At the r2SCAN+rVV10 level, PtK2Te2 (#71) shows a shear modulus of 13 GPa and a Young's modulus of 33 GPa.
According to r²SCAN, CaNi31 (I4/mmm) has a shear modulus of 87 GPa and a Young's modulus of 228 GPa.
At the r²SCAN level, a dilute solid solution of copper in VB3 (#12) shows a heat of solution of Cu of 2.39 eV, a heat of solution of Cu at saturation of 2.39 eV, a change of volume by one atom of Cu of 7.2 Å³ and an excess of the heat at saturation over that from the element of 0.00 eV.
According to r²SCAN, the (312) surface of Zn4MgTe5 (#82) has a surface energy of 0.33 J/m2.